DFT results

SnGe5 [P3m1], Ga substituting for Sn, 1 in 4 by DFT (PBE) -> density of states N(E) averaged over approximately E_F ± 0.4 eV 0.120 states/eV per atom